Task: estimate the PBEsol on r2SCAN+rVV10 geometries result for a free-standing (001) film of 6 cation layers cut from polar orthorhombic (Pca21) ZrO2 (polar axis c, with 1 × (O replaced by N on the positive face and H⁺ added on the negative face) per 27 Å² cell) (remark: not checked against measurements).
Answer: surface energy (mean of both faces, relative to the crystal and free NH3 and H2O at 0 K) 2.11 J/m2, energy relative to the bulk monoclinic (P21/c) phase and free NH3 and H2O at 0 K 638.9 meV per cation and energy of the crystal that it was cut from relative to the bulk monoclinic (P21/c) phase 52.3 meV per cation

Q: What does r2SCAN on r2SCAN+rVV10 geometries give for a free-standing (11-20) film of 5 cation layers cut from α (corundum, R-3c) Ga2O3 (indexed on a 5.0 × 5.0 × 13.4 Å cell, bare) (remark: not checked against measurements)?
A: The surface energy (mean of both faces) is 1.62 J/m2, the energy relative to the bulk β (C2/m) phase is 420.2 meV per cation, the energy of the crystal that it was cut from relative to the bulk β (C2/m) phase is 28.6 meV per cation and the magnitude of the difference between its faces' vacuum levels is 0.01 eV.

Q: What does r2SCAN+rVV10 give for a self-supporting (112)-cut sheet of tetragonal anatase (I41/amd) TiO2 made up of 8 layers of cations (bare) (remark: not checked against measurements)?
A: The surface energy (mean of both faces) is 1.18 J/m2 and the magnitude of the difference between its faces' vacuum levels is 0.02 eV.

Q: What does HSE06 on r2SCAN+rVV10 geometries give for a freestanding (010)-oriented Hf0.5Zr0.5O2 thin film 6 cation layers thick, cut from the ferroelectric orthorhombic Pca2_1 phase (polar axis c, Hf and Zr in alternate planes, with 1 × (3 O replaced by 2 N) on each face per 27 Å² cell) (remark: not checked against measurements)?
A: The surface energy (mean of both faces, relative to the crystal and free NH3 and H2O at 0 K) is 4.57 J/m2, the energy relative to the bulk monoclinic (P21/c) phase and free NH3 and H2O at 0 K is 1327.9 meV per cation, the energy of the crystal that it was cut from relative to the bulk monoclinic (P21/c) phase is 66.5 meV per cation, the energy change from the bare film (per 3 O replaced by 2 N, taking up NH3 and giving off H2O, negative if favorable) is 4.537 eV, the magnitude of the difference between its faces' vacuum levels is 1.49 eV and the change in ionisation energy from the bare film (from the bulk band edge, mean of both faces) is -1.08 eV.

Task: estimate the HSE06 on r2SCAN+rVV10 geometries result for a free-standing (010) film of 6 cation layers cut from polar orthorhombic (Pca21) HfO2 (polar axis c, with 1 H2O taken up on each face per 26 Å² cell) (remark: the same calculation in r2SCAN+rVV10 missed its lab check).
Answer: surface energy (mean of both faces, relative to the crystal and free H2O at 0 K) 0.81 J/m2 and energy change from the bare film (per H2O taken up, negative if favorable) -1.831 eV

Q: What does PBEsol on r2SCAN+rVV10 geometries give for a freestanding (110)-oriented rutile GeO2 (P42/mnm) film 4 cation layers thick (2×1 cell, with 1 NH3 taken up on each face per 36 Å² cell) (remark: not checked against measurements)?
A: The surface energy (mean of both faces, relative to the crystal and free NH3 at 0 K) is 0.32 J/m2, the energy relative to the bulk rutile (P42/mnm) phase and free NH3 at 0 K is 89.3 meV per cation and the energy change from the bare film (per NH3 taken up, negative if favorable) is -1.518 eV.

Q: What does r2SCAN+rVV10 give for the 3-cation-layer α-Al2O3(01-12) slab (corundum, R-3c) in vacuum (indexed on a 4.8 × 4.8 × 13.0 Å cell, bare) (remark: not checked against measurements)?
A: The surface energy (mean of both faces) is 2.52 J/m2, the energy relative to the bulk α (corundum, R-3c) phase is 1275.0 meV per cation and the magnitude of the difference between its faces' vacuum levels is 1.88 eV.

Task: estimate the LDA on r2SCAN+rVV10 geometries result for a substrate-free film of 10 cation planes cut parallel to (110) from a halite-type MgO crystal (Fm-3m) (2×2 cell, with 5 HF taken up on each face per 50 Å² cell) (remark: not checked against measurements).
Answer: surface energy (mean of both faces, relative to the crystal and free HF at 0 K) -1.92 J/m2, energy relative to the bulk rock salt (Fm-3m) phase and free HF at 0 K -296.7 meV per cation and energy change from the bare film (per HF taken up, negative if favorable) -2.766 eV